Nb monomer at an A step (square microfacet) on Ir(111) by r2SCAN+rVV10 (remark: this method missed its lab check on barriers) -> upper-terrace diffusion barrier (hopping) 0.511 eV, ledge diffusion barrier, hopping at the foot of the step 0.950 eV, Ea for step descent by hopping (initial state at the upper step edge) 1.092 eV, additional step-edge barrier for hopping down, taken as descent saddle energy minus terrace saddle energy 0.643 eV, interlayer diffusion barrier by the exchange (push-out) mechanism, from the upper step edge 0.647 eV, ΔEES for the exchange mechanism, ETS(descent) − ETS(terrace) 0.199 eV
m-HfO2(001), aminated, with bridging NH2 and bridging OH densities of 3.8 and 3.8 per nm² respectively, band of the bend of NH bonded to three Hf (the higher in wavenumber of 2 such; one mode per cell) at the reacting site after the step N-H* + HfCl4 → N-HfCl3* + HCl, 1.1 nm² per periodic cell by PBEsol (remark: not checked against measurements; the product may have lower forms; rough, from few k-points) -> integrated IR absorption intensity per cell, summed over both in-plane polarisations 150 km/mol
step H2O* + Cl* → HCl* + OH* on Ru(0001) with a preadsorbed Cl coverage of 5.9 nm⁻², slab cell with a surface area of 1.02 nm² by rev-vdW-DF2 (remark: this method missed its lab check on clean surfaces' barriers) -> Ea relative to separately adsorbed reactants 1.38 eV, reverse Ea relative to isolated adsorbed products 0.15 eV
CCHCHC adsorbate on Pt(111) by optB88-vdW//rev-vdW-DF2 (remark: the same calculation in rev-vdW-DF2 missed its lab check) -> ΔEf [CH4(g)/H2(g) reference] 4.63 eV
a-Zn2SiO4, reaction Si-O + NH3 → Si-NH2 + H-O of one molecule with one Si-O bond, for cleavage of one 1.65 Å bond chosen for its low final-state energy, with attack on Si bound to 4 O and the leaving O bridging 1 Si and 2 Zn at 119° and 123° to the cleaved bond by transition-state theory on r2SCAN+rVV10 (remark: not checked against measurements; a learned potential made the glass; other bonds change too; the search is unsure in glasses with a metal; includes the molecule's move from another atom, where it may react more easily; rough, as the saddle's unstable mode wasn't resolved; no tunnelling or back reaction) -> log10(k/s⁻¹) at 400 °C, with the molecule already next to the bond 10.9, log10(k/s⁻¹) at 900 °C, with the molecule already next to the bond 11.9
ordered Hf0.5Zr0.5O2 (Pc), La-N pair (La_Hf–N_O), polar orthorhombic, layer-by-layer Hf/Zr ordering on (001), defect charge 0, O site (nearest neighbors: 2 Hf at 2.12–2.24 Å, 2 Zr at 2.15–2.26 Å) by r2SCAN (remark: such values missed their lab check) -> initial-state ΔEB(O 1s), defective minus perfect crystal, for a single atom 3.1 Å from the defect centre (lower signed value of 2 site types there) -0.28 eV, initial-state O 1s core-level shift (CLS, binding-energy scale) from pristine bulk for one atom in the shell 3.1 Å from the defect center, higher in value of the shell's 2 site classes -0.08 eV, initial-state O 1s core-level shift ΔEB with respect to the perfect crystal for the atom at 3.2 Å from the defect centre -0.17 eV, initial-state O 1s core-level shift ΔEB with respect to the perfect crystal for the atom at 3.3 Å from the defect centre 0.00 eV, initial-state O 1s core-level shift ΔEB with respect to the perfect crystal for the atom at 3.6 Å from the defect centre -0.17 eV, initial-state O 1s core-level shift ΔEB with respect to the perfect crystal for the atom at 5.4 Å from the defect centre 0.25 eV
a-InGaZnO (In:Ga:Zn = 4:1:1), O atom (bonded to 2 In and 1 Ga; 3.15 Å from the defect) at an O vacancy holding one H (charge +1; as H on metal; the missing O was bonded to 4 In; nearest metals In at 2.1 Å, In at 2.3 Å, In at 2.5 Å, In at 2.6 Å and Ga at 3.3 Å) by r2SCAN (remark: such values missed their lab check; a learned potential made the glass) -> ¹⁷O QCC (C_Q) 5.12 MHz, asymmetry ηQ of the quadrupole coupling tensor 0.31
α-AlF3(11-20), reaction Al(C2H5)2* + F* → Al vacancy + AlF(C2H5)2(g) at a top Al atom (originally bonded to 5 F), 1.39 nm² cell by HSE06-D3(BJ)//r2SCAN+rVV10 (remark: not checked against measurements; a state may be metastable) -> desorption energy of the etching product 2.61 eV
HfF4(100) with one added HfF4 unit, reaction Hf(OCH3)* + 3 F* → HfF3(OCH3)(g) at the added Hf atom (originally bonded to 6 F), 1.52 nm² cell by ωB97M-V//r2SCAN+rVV10 (remark: not checked against measurements) -> desorption energy of the etching product 2.54 eV
Ge-Si bond breaking by HF(aq) in SiGe modeled as a Ge(OH)F2-SiH3 cluster, 3 additional explicit water molecules, 1 M etchant, associative pathway, not the lowest path found by ωB97M-V/SMD//B3LYP-D4 (remark: this method missed its lab check; ωB97M-V's barriers for Ge and SiGe are far above those from measured etch rates) -> activation free energy at 25 °C (largest rise from the reactants or any earlier minimum) 197.1 kJ mol⁻¹
α-quartz SiO2 (P3221), B on Si's site next to interstitial K, charge +1, spin 1/2, about C1 symmetry, nucleus: K with 7 O at 2.44 to 2.93 Å, part of the defect, 2.44 Å from the atom with the most spin by r2SCAN on HSE06 geometries (remark: the isotropic part lacks core polarization) -> isotropic ³⁹K hyperfine coupling a -2.04 MHz, anisotropic ³⁹K hyperfine constant b (A∥ = a + 2b) 0.12 MHz
initially unpassivated 4H-SiC(11-20) with 3.7 nm⁻² adsorbed S, removal of one surface atom as Si(g), 1.07 nm² slab cell by rev-vdW-DF2//r2SCAN+rVV10 (remark: not checked against measurements; an upper bound) -> lowest removal energy found among the sites, with any ligands supplied by the surface 8.04 eV
subsurface N_i beneath Si/Ti-terminated Ti5Si3(0001), least tightly bound of 5 adsorbed N per cell (10.4 per nm²), incorporated at its most favorable site up to 2.15 Å into the slab, with the others kept on the surface by rev-vdW-DF2 (remark: this method missed its lab check on pure metals; metastable, as a structure with one of the layer's atoms under the surface lies lower; reference state: metastable, as a structure with one of the layer's atoms under the surface lies lower) -> relative energy (on-surface nitrogen taken as zero) -3.62 eV
a Si vacancy near the interface of Si4O5N2 on Si(001), 5.1 Å into the Si from interface 1, at a site bonded to 4 Si by r2SCAN (remark: one site in one model; shallow levels aren't counted; a nearby site is lower; a lower state of another sort isn't counted) -> most stable charge state over the full Si bandgap 0.00 e
clean anatase TiO2(101) surface, I atom (bonded to Hf, and to Ti of the surface; one of 3 alike) of intact adsorbed HfI4, adsorbate coverage of 0.86 per nm² by r2SCAN on r2SCAN+rVV10 geometries -> atoms-in-molecules (AIM) charge on I in the ground state -0.46 e, net Bader charge of the core-ionized iodine atom, core-hole charge included 0.11 e, adsorbate Bader electron gain in the core-hole state (overstates charge transfer) 0.30
w-AlN, Li-Mg pair (Li_Al–Mg_Al), global-minimum configuration found for each charge state by HSE06 (remark: the spin is unsure; its two charges lie on unlike sites or axes; not checked against measurements) -> (0/-1) charge transition level above the VBM at -1.5% hydrostatic volume change 0.914 eV, (0/-1) charge transition level above the VBM at +1.5% hydrostatic volume change 0.919 eV, defect level E(0/-1) − Ev, (001) biaxial strain of -2% 1.105 eV, defect level E(0/-1) − Ev, (001) biaxial strain of +2% 0.743 eV, defect level E(0/-1) − Ev in the most stable orientation, uniaxially stressed along [100] to -1% strain 0.942 eV, defect level E(0/-1) − Ev in the most stable orientation, uniaxially stressed along [100] to +1% strain 0.863 eV
amorphous oxide of In and Zn in the atomic ratio 5:1, O atom (neighbours Zn at 1.89 Å (which has 4 O), In at 2.07 Å (5 O), In at 2.14 Å (5 O), In at 2.34 Å (4 O); 2.79 Å from the defect) at an O vacancy (charge 0; the missing O was bonded to 3 In; nearest metals In at 1.5 Å, In at 1.9 Å, In at 2.7 Å, In at 2.8 Å and Zn at 2.9 Å) by HSE06 ΔSCF on r2SCAN geometries (remark: not checked against measurements; a learned potential made the glass) -> ΔBE(O 1s) relative to the O mean in the defect-free film 0.32 eV
Cu (Fm-3m), Ir-O pair (Ir on Cu's site and interstitial O), 108-site supercell by PBEsol on rescaled r2SCAN geometries (remark: not checked against measurements) -> binding energy Eb in the most energetically favorable arrangement identified (positive values indicate attraction) -0.010 eV
θ-Al2O3 (C2/m), Ga-vacancy pair (Ga_Al–V_O), charge -1, spin 1/2, on the Al site with 4 O at a mean 1.77 Å and the O site with 3 Al at a mean 1.79 Å, about C1 symmetry, nucleus: O with 3 Al at 1.75 to 1.86 Å, 3.37 Å from the atom with the most spin by HSE06 -> Np↑ − Np↓ in the atom's PAW sphere 0.009 electrons
SiCl4 adsorbed on Si-terminated Mo3Si(110) precovered with 3.7 PF3 per nm², 1.35 nm² cell by rev-vdW-DF2 -> length of the longest Cl-Si bond within the adsorbed species 2.04 Å
amorphous oxide of In and Ga in the atomic ratio 3:1, In atom (bonded to 6 O at 2.10 to 2.39 Å), no defects, quench #7 by HSE06 on r2SCAN geometries (remark: such values missed their lab check, which had only other elements; a learned potential made the glass) -> C_Q (e²qQ/h) of ¹¹⁵In -165 MHz
H-terminated Si(100)-(2×1) with one H per dimer atom, reaction Si-H* + Mn(EtCp)2 → Si-Mn(EtCp)* + EtCpH (ligand exchange on a hydrogen-ended surface), in-plane supercell area 1.18 nm² by rev-vdW-DF2//r2SCAN+rVV10 (remark: not checked against measurements; the path was followed in a higher electronic state) -> product desorption energy 1.31 eV
an extra Mo atom in amorphous SrTiO3, mean over cells' lowest sites by PBEsol on r2SCAN geometries (remark: not checked against measurements; a learned potential made the glass; this method may prefer other sites) -> E(+6/+5) - E_VBM 1.07 eV, E(+5/+4) - E_VBM 1.56 eV, E(+4/+3) - E_VBM 2.06 eV, E(+3/+1) - E_VBM 2.34 eV
loss of one O atom from adsorbed MoOF4 to the Mo(110) surface, leaving MoF4* and O*, at a C2H5 precoverage of 3.6 per nm², slab cell with a surface area of 1.12 nm² by optB88-vdW//rev-vdW-DF2 (remark: the same calculation in rev-vdW-DF2 missed its lab check on clean surfaces' barriers) -> apparent activation barrier, referenced to the gas-phase reactant -3.52 eV, difference in gas-referenced transition-state energy between the covered and clean surfaces (covered − clean) 0.07 eV